| formula | space group | method | remark | highest phonon wavenumber at q = 0 (without LO–TO splitting) [cm-1] |
|---|---|---|---|---|
| Mg4ZnSe2Te3 | R3m, #160 | PET-OMat-S (machine-learned potential) | without LO-TO splitting | 307 |